Calculated properties

When a neutral Hf-on-Mg antisite in MgHf2O5 (space group Cmc21) (32-atom cell) is calculated with HSE06, the average outward displacement of the defect's nearest neighbors is -0.055 Å and the maximum host-atom displacement is 1.007 Å.
When a neutral Cd-on-Pb antisite (site 6 of 6) in Pb6Cd2SeTe7 (space group Pm) (32-atom cell) is calculated with r2SCAN, the average outward displacement of the defect's nearest neighbors is -0.131 Å and the maximum host-atom displacement is 0.204 Å.
When a neutral magnesium antisite on the niobium site in tetragonal Zn₂NbMg (space group P4/mmm) (32-atom supercell) is calculated with r2SCAN, the average outward displacement of the defect's nearest neighbors is -0.005 Å and the maximum host-atom displacement is 0.025 Å.
When a neutral indium antisite on the arsenic site (site 4 of 4) in rhombohedral In₇PAs₄Sb₂ (space group R3m) (42-atom supercell) is calculated with r2SCAN, the average outward displacement of the defect's nearest neighbors is 0.099 Å and the maximum host-atom displacement is 0.139 Å.
We ran r2SCAN on a neutral gallium-site vacancy in hexagonal GaZr₂N (space group P6₃/mmc) (32-atom supercell) and found that its average outward displacement of the defect's nearest neighbors is -0.024 Å and its maximum host-atom displacement is 0.087 Å.
We ran r²SCAN+D3(BJ) on a neutral zirconium-site vacancy (next to 2 S and 4 Se) in monoclinic ZrSSe (space group P2/m) (24-atom supercell) and found that its average outward displacement of the defect's nearest neighbors is -0.339 Å and its maximum host-atom displacement is 0.754 Å.
We ran HSE06 on a neutral selenium-site vacancy (3-fold site) in monoclinic ZrTl₂Se₃ (space group P2₁/m) (24-atom supercell) and found that its average outward displacement of the defect's nearest neighbors is 0.290 Å and its maximum host-atom displacement is 0.334 Å.
We ran r2SCAN on a neutral zinc antisite on the cadmium site in orthorhombic ZnCdGeO₄ (space group Cmcm) (28-atom supercell) and found that its average outward displacement of the defect's nearest neighbors is -0.093 Å and its maximum host-atom displacement is 0.101 Å.
When a neutral bismuth antisite on the rhodium site in monoclinic Bi₂RhTi₄ (space group C2/c) (28-atom supercell) is calculated with r2SCAN, the average outward displacement of the defect's nearest neighbors is 0.136 Å and the maximum host-atom displacement is 0.164 Å.
We ran r2SCAN on a neutral magnesium-site vacancy in rhombohedral Ni₉LaMg₂ (space group R-3m) (36-atom supercell) and found that its average outward displacement of the defect's nearest neighbors is -0.002 Å and its maximum host-atom displacement is 0.175 Å.
We ran r2SCAN on a neutral aluminum-site vacancy (next to 1 As and 3 Sb) in orthorhombic Al₃InAsSb₃ (space group Amm2) (32-atom supercell) and found that its average outward displacement of the defect's nearest neighbors is -0.167 Å and its maximum host-atom displacement is 0.218 Å.
When a neutral P-on-As antisite (site 2 of 4) in Al2PAs (space group R3m) (48-atom cell) is calculated with r2SCAN, the average outward displacement of the defect's nearest neighbors is -0.061 Å and the maximum host-atom displacement is 0.065 Å.